DFT results

compound; symmetry; method; remark; mixing energy relative to LiNbO3 and LiTaO3 in the P4mm structure [meV/atom]
ordered LiTa0.5Nb0.5O3; I4mm, no. 107; DFT-PBE; doubtful: it includes the strain energy of another functional's geometry; 3.134